DFT results

1. Na2BeGeAs2 (P3m1): AK13 (remark: doubtful) hole effective mass (harmonic mean over directions) 1.178 m0
2. trigonal HgCdSSe (#156), biaxially strained by -1.6% in the (0001) plane: HSE06 hybrid DFT calculated direct band gap 0.724 eV
3. monoclinic MgSr2Cl6 (#12): PET-MAD-S 1.6+D3(BJ) (machine-learned potential) (remark: without LO-TO splitting) highest optical phonon frequency at Γ 403 1/cm
4. NbWRe2Te8 (Pmm2): r²SCAN+rVV10 formation energy -0.10 eV per atom
5. orthorhombic AlW8 (#71): SevenNet-0 (machine-learned potential) formation energy -0.05 eV per atom
6. tetragonal BiHfSc (#129): DFT (PBEsol) formation energy -0.46 eV per atom
7. Hf5CrCo4 (P4/mmm): r2SCAN meta-GGA net spin moment 0.52 μ_B/atom
8. trigonal Al3Pt2 (#164), -2.4% [0001] uniaxial strain: PET-OMat-S (machine-learned potential) strain energy 6.973 meV atom⁻¹, tension-positive uniaxial stress -5.905 GPa
9. monoclinic CmS2 (#11): r2SCAN meta-GGA average volume per atom 20.8 Å³/atom
10. GeSn3S6Te2 (P3m1), +1.12% shear strain between [11-20] and [1-100]: r²SCAN+D3(BJ) strain energy 0.169 meV atom⁻¹, shear component of the stress tensor 0.253 GPa
11. orthorhombic Ni2FeB (#62), biaxially strained by +0.5% in the (001) plane: DFT (PBEsol) near-Fermi-level density of states (DOS, window half-width ≈ 0.4 eV) 0.794 states/eV per atom, spin polarization ratio near the Fermi energy -48.79 %, maximum local spin moment 2.290 Bohr magnetons, strain energy 0.502 meV atom⁻¹, mean in-plane stress (negative in compression) 1.824 GPa
12. Ti2VSnSe8 (P3m1): TM (remark: doubtful: it includes the strain energy of another functional's geometry) formation energy -0.84 eV per atom